First-principles data

compound & space group & case & theory & remark & result \\
\hline
AlIn3AsP2Sb & Ima2 & - & DFT-LDA & - & formation energy referenced to the Amm2 phases of In3AlP3Sb and In3AlAs3Sb 2.203 meV per atom \\
FeSe & P4/nmm & sheet, 2 layers & GGA-PBEsol & doubtful & mean density of states in a window of roughly ±0.2 eV centred on EF 0.738 states/eV per atom \\
InScYN3 & - & (010)-oriented film, about 7 Å thick (on the ordered crystal's own axes), with La for the outermost Y & WC & - & conduction band minimum below the vacuum level 2.14 eV \\
Mg3H2Cl4 & I4/mmm & - & GGA-PBEsol & - & elastic-constant Debye temperature TD 339.3 K \\
Ge2Bi2Te5 & Cm & - & MACE-MPA-0 (machine-learned potential) & - & V/N 33.7 Å3/atom \\
Ga5In3Te2Se2S4 & P3m1 & - & PET-OMAD-S+D3(BJ) (machine-learned potential) & doubtful: the cell and its end members may not have kept one structure & formation energy referenced to the P3m1 phases of In4TeSeS2 and Ga4TeSeS2 27.31 meV per atom \\
SnSb2Te4 & - & neutral Te-on-Sn antisite defect (TeSn) in a sheet, 28-atom cell & GGA-PBEsol & - & WF 4.43 eV \\
(0 1 0) C54-TiSi2 surface & - & 10.2 Å film & GGA-PBEsol & - & surface energy γ 2.21 J m⁻² \\